First-principles data

[DFT-PBEsol] W2Ir9Pd [P4/mmm], nickel-on-palladium substitution (Ni_Pd), substituted fraction x = 1/4: density of states N(E) averaged over approximately EF ± 0.4 eV = 0.695 states/eV per atom